{"compound": "Ga4Ta2ScYAs4", "space_group": "C222", "method": "PBE", "remark": "doubtful: it includes the strain energy of another functional's geometry", "excess enthalpy over a mechanical mixture of F222 ScTaGa2As2 and F222 YTaGa2As2 [meV atom⁻¹]": 1.280}